tetragonal GdB<sub>2</sub>C<sub>2</sub> in P4/mbm, #127 by r2SCAN → Fermi-level DOS projected onto Gd 5d orbitals (per eV per Gd atom) 0.43, Fermi-level DOS projected onto Gd 4f orbitals (per eV per Gd atom) 0.067, Fermi-level DOS projected onto B 2p orbitals (per eV per B atom) 0.098, Fermi-level DOS projected onto C 2p orbitals (per eV per C atom) 0.051
Cu3Ga in P63/mmc by r2SCAN → Bader partial charge averaged over Cu sites -0.08 e, Bader partial charge averaged over Ga sites 0.23 e
orthorhombic rubidium cadmium gold selenide (RbCdAuSe<sub>2</sub>) in Cmme, #67 by r2SCAN+rVV10 → minimum Au–Se interatomic distance 2.43 angstrom, minimum Cd–Se interatomic distance 2.71 angstrom, minimum Rb–Se interatomic distance 3.52 angstrom
Ba2P7Br in P21/m by r2SCAN+rVV10 → effective electron mass in the b direction 0.49 m_e, effective electron mass at 5° to the [10−1] direction 0.90 m_e, m<sub>n</sub>* at 22° to the bc-plane normal 1.1 m_e
tetragonal intermetallic Ti<sub>2</sub>IrAu in P4/mmm, #123 by r2SCAN → elastic stiffness constant C<sub>11</sub> 297 GPa, elastic stiffness constant C<sub>12</sub> 96.6 GPa, elastic stiffness constant C<sub>13</sub> 162 GPa, elastic stiffness constant C<sub>33</sub> 234 GPa, elastic stiffness constant C<sub>44</sub> 86.5 GPa, elastic stiffness constant C<sub>66</sub> 51.0 GPa
orthorhombic strontium bismuth gallium oxide (SrBiGaO<sub>4</sub>) in Cmcm, #63 by r2SCAN → 6s orbital population per Bi atom (occupied states) 1.7, occupied Bi 6s band center relative to the valence band maximum -8.71 eV, 6p orbital population per Bi atom (occupied states) 1.4, occupied Bi 6p band center relative to the valence band maximum -3.70 eV, 4s orbital population per Ga atom (occupied states) 0.5, occupied Ga 4s band center relative to the valence band maximum -5.57 eV
monoclinic Ba<sub>2</sub>Ag<sub>5</sub>CmS<sub>6</sub> in C2/m, #12 by r2SCAN → average volume per atom 23.5 Å³ per atom
rhombohedral strontium palladium silicide (Sr<sub>3</sub>Pd<sub>7</sub>Si<sub>2</sub>) in R-3m, #166 by r2SCAN → modulus of rigidity 31.4 GPa, Young's modulus 84.1 GPa, Poisson's ratio (μ) 0.34, density 7.62 g/cm³, bulk modulus −V(∂P/∂V) 85.9 GPa, Ranganathan–Ostoja-Starzewski anisotropy index 0.41
tetragonal praseodymium iron antimonide (Pr<sub>6</sub>Fe<sub>13</sub>Sb) in I4/mcm, #140 by r2SCAN → net moment of the non-4f electrons 0.00 μB per formula unit
β-NiZn in Pm-3m, #221 by r2SCAN → magnetization M 0.10 Bohr magnetons per atom
tetragonal intermetallic CaMgGa<sub>2</sub> in P4/mmm, #123 by r2SCAN → Fermi-level DOS projected onto Ca 3d orbitals (per eV per Ca atom) 0.21, Fermi-level DOS projected onto Ga 4s orbitals (per eV per Ga atom) 0.052, Fermi-level DOS projected onto Ga 4p orbitals (per eV per Ga atom) 0.34
V5Fe4P4 in I4/m by r2SCAN → 3d orbital population per V atom (occupied states) 4.1, centroid of the occupied V 3d PDOS (E<sub>F</sub> = 0) -2.22 eV, 3d orbital population per Fe atom (occupied states) 6.8, centroid of the occupied Fe 3d PDOS (E<sub>F</sub> = 0) -2.99 eV, 3p orbital population per P atom (occupied states) 3.8, centroid of the occupied P 3p PDOS (E<sub>F</sub> = 0) -5.47 eV
trigonal indium neptunium vanadium chloride (InNpVCl<sub>6</sub>) in P-31c, #163 by r2SCAN+U → computed band gap E<sub>g</sub> 2.63 eV
cubic strontium niobium molybdenum oxide (Sr<sub>4</sub>Nb<sub>3</sub>MoO<sub>12</sub>) in Im-3m, #229 by r2SCAN+U → minimum Nb–O interatomic distance 1.97 angstrom, minimum Mo–O interatomic distance 2.07 angstrom, minimum Sr–O interatomic distance 2.86 angstrom
trigonal WMo<sub>3</sub>Te<sub>2</sub>Se<sub>2</sub>S<sub>4</sub> in P3m1, #156 by r2SCAN+rVV10 → Bader partial charge averaged over W sites 1.49 e, Bader partial charge averaged over Mo sites 0.99 e, Bader partial charge averaged over Te sites -0.27 e, Bader partial charge averaged over Se sites -0.53 e, Bader partial charge averaged over S sites -0.72 e
monoclinic cesium potassium neptunium oxide (Cs<sub>2</sub>KNpO<sub>4</sub>) in P2/m, #10 by r2SCAN → valence band effective density of states N<sub>v</sub> at 300 K 6.1e+20 cm⁻³, energy offset ΔE to the next same-spin valence band 0.49 eV, splitting between the highest spin-up and highest spin-down valence states 1.65 eV
rhombohedral FeCr(PO<sub>4</sub>)<sub>2</sub> in R3, #146 by r2SCAN+U → elastic stiffness constant C<sub>15</sub> -0.7 GPa
monoclinic C<sub>5</sub>H<sub>7</sub>ClNO<sub>4</sub>PZn in P2<sub>1</sub>/c, #14 by r2SCAN+rVV10 → effective electron mass in the b direction 16 m_e, m<sub>e</sub>* at 6° from c 28 m_e
Ge4Te3S in P2/c by r2SCAN+rVV10 → avg. Bader vol. (Ge) 20.2 Å³, avg. Bader vol. (Te) 33.0 Å³, avg. Bader vol. (S) 26.0 Å³
tetragonal intermetallic YPt<sub>4</sub>Zn<sub>8</sub> in I4/mmm, #139 by r2SCAN → computed band gap with SOC 0.00 eV
monoclinic titanium vanadium carbide (TiV<sub>2</sub>C<sub>3</sub>) in C2/m, #12 by r2SCAN → density of states at the Fermi level 0.46 per eV per atom
monoclinic francium potassium selenide (FrKSe<sub>5</sub>) in Cm, #8 by r2SCAN+rVV10 shifted to the HSE06 gap → computed energy difference ΔE (absorption onset minus band gap) 0.23 eV, direct absorption onset at α = 10 μm⁻¹ 2.21 eV, 589 nm absorption coefficient due to k-conserving transitions 4.8 per μm, ideal solar cell efficiency η (thickness L = 0.5 μm, direct absorption) 20.0 %
triclinic C<sub>12</sub>H<sub>10</sub>N<sub>6</sub> in P-1, #2 by r2SCAN+rVV10 → computed band gap E<sub>g</sub> 1.95 eV
tetragonal intermetallic Ta<sub>4</sub>Nb<sub>5</sub>Rh in P4/mmm, #123 by r2SCAN → average volume per atom 17.6 Å³ per atom